Simulation summary

formula; symmetry; system; method; remark; net spin on the atom (in its Voronoi cell) [electrons]
hafnium oxide (HfO₂); Pca2₁; W-for-Hf substitution, charge +1, spin 1/2, about C1 symmetry, nucleus: Hf with 7 O at 2.03 to 2.26 Å, 3.48 Å from the atom with the most spin; r²SCAN on HSE06 geometries; the electron may be partly the host's own; 0.003